First-principles data

Crystal  Symmetry  Method  Density of states within about 0.2 eV of the Fermi level [states/eV per atom]  Mean Fermi velocity [10⁵ m/s]
InRhPdZn  F-43m  HSE06  0.377  6.536
tetragonal VPd$_{2}$Ag  P4/mmm  r²SCAN  0.899  3.488